{"compound": "SnGeTe2", "space_group": "R3m", "method": "HSE06", "calculated band gap [eV]": 0.4}
{"compound": "Ti5C4O", "space_group": "I4/m, No. 87", "system": "spin-orbit: if heavy", "method": "r²SCAN", "phonon-limited resistivity at 300 K along the most conductive direction (r2SCAN, with any spin-orbit correction) [uOhm cm]": 12.58, "r2SCAN electrical resistivity anisotropy ratio (max/min, including any SOC correction)": 1.50, "phonon contribution to the resistivity at 77 K from Ziman's formula with the r2SCAN functional and any spin-orbit coupling (SOC) correction [uOhm cm]": 0.75, "phonon-limited (1/ρ)(dρ/dT) at T = 300 K [% per K]": 0.508, "τ_Drude (300 K, r2SCAN, SOC-corrected where applicable) [fs]": 14.0, "r²SCAN intraband plasma frequency with spin-orbit coupling correction, if any [eV]": 4.65}
{"compound": "ScSbO4", "space_group": "Cmmm, No. 65", "method": "first-order quasi-harmonic phonons in HSE06 (with r2SCAN's k-mesh correction)", "maximum linear thermal expansion coefficient over all directions at 300 K (HSE06) [ppm/°C]": 7.1}
{"compound": "Cd2Si2AsP3", "space_group": "C2, No. 5", "system": "carriers: holes", "method": "PBEsol, with HSE06's band energies", "μ_p along the axis of maximum hole mobility, from full matrix elements [cm² V⁻¹ s⁻¹]": 650, "weighted hole mobility μ(m*_DOS/m_e)^(3/2) [cm² V⁻¹ s⁻¹]": 100, "hole transport lifetime τ_tr [fs]": 86, "magnitude of the Seebeck coefficient at a hole concentration of 10¹⁸ cm⁻³ in that model [μV/K]": 340, "percentage of hole resistivity due to acoustic phonon scattering (rounded to the nearest 5%) [%]": 10, "hole density-of-states effective mass (HSE06 bands) [m0]": 0.41}
{"compound": "TlInSe2", "space_group": "R3m, No. 160", "system": "temperature: 300", "method": "r2SCAN+rVV10", "lattice contribution to the c-axis thermal conductivity at 300 K from Boltzmann transport theory at the r2SCAN level [W/(m K)]": 0.91}
{"compound": "CuB3SeS3", "space_group": "C2/m, No. 12", "method": "r²SCAN", "total magnetic moment per atom [Bohr magnetons per atom]": 0.0}
{"compound": "In2AlSb3", "space_group": "I-4m2, No. 119", "method": "Boltzmann equation in r2SCAN+rVV10", "relative coherence contribution to the lattice thermal conductivity at 300 K (BTE, r2SCAN) [%]": 1.00, "lattice thermal conductivity anisotropy ratio κ_max/κ_min at 300 K (BTE, r2SCAN)": 1.72, "lowest principal lattice thermal conductivity at 300 K from the phonon Boltzmann equation with r2SCAN force constants [W/(m K)]": 7.91, "r2SCAN BTE mode-averaged phonon linewidth normalized by frequency at 300 K [%]": 0.80, "average lattice thermal conductivity at 300 K (r2SCAN+rVV10) [W/(m K)]": 11.69}
{"compound": "OsIr2Al2Ge5", "space_group": "I4/mmm", "system": "(112) surface", "method": "r²SCAN", "vacuum work function [eV]": 4.6}
{"compound": "Mg2HgTe3", "space_group": "I-4m2, No. 119", "method": "r²SCAN", "total magnetic moment per atom [Bohr magnetons per atom]": 0.0}
{"compound": "Ni3In2Se", "space_group": "P-6m2, No. 187", "method": "r2SCAN+rVV10", "remark": "the magnetic order is undecided", "largest site-resolved magnetic moment [Bohr magnetons]": 0.05, "saturation magnetization [T]": 0.02, "abs((N_↑ − N_↓)/(N_↑ + N_↓)) at E_F [%]": 17, "E(lowest non-FM order) − E(FM) [meV per magnetic atom]": 0.0}
{"compound": "NdGdO3", "space_group": "Pna2_1, No. 33", "method": "HSE06", "remark": "4f levels left out", "calculated band gap [eV]": 5.7}
{"compound": "AlCrZr12N16", "space_group": "P4/mmm, No. 123", "method": "PBEsol", "enthalpy of formation [eV/atom]": -1.7}
{"compound": "AlCrP2O2N4", "space_group": "Cm", "method": "HSE06", "calculated band gap [eV]": 3.9}
{"compound": "CsZr2Ti3NbO13", "space_group": "P2_1/m, No. 11", "system": "(100)-oriented surface", "method": "r²SCAN", "ionization potential [eV]": 7.0}
{"compound": "BaCu2Zn9", "space_group": "I4_1/amd, No. 141", "method": "r²SCAN", "crystallographic density D_x [g/cc]": 7.34, "energy relative to competing phases [meV/atom]": 10, "cohesion energy [eV/atom]": 2.11, "DOS at the Fermi level [per eV per atom]": 0.30}
{"compound": "GaAlO3", "space_group": "R-3, No. 148", "system": "temperature: 300", "method": "HSE06", "phonon thermal conductivity in the direction of highest conductivity at 300 K from HSE06 Boltzmann transport calculations [W/(m K)]": 17.14, "HSE06-BTE average κ_lat at 300 K with no isotope scattering [W/(m K)]": 15.82, "fraction of the scattering of heat-carrying phonons arising from four-phonon (4ph) processes in an HSE06 Boltzmann transport calculation at 300 K [%]": 3.9, "phonon MFP at 50% of cumulative κ_L at 300 K from the HSE06 Boltzmann transport equation [nm]": 64.7, "lattice contribution to the a-axis thermal conductivity at 300 K (HSE06 + BTE) [W/(m K)]": 14.99, "lattice thermal conductivity along the b axis at 300 K from the Boltzmann transport equation with HSE06 [W/(m K)]": 14.99}